Simulation summary

Task: estimate the PBE result for a nanosheet of Ge₂MoCrSe₆ (remark: not the ground state; doubtful).
Answer: electron work function 5.0 eV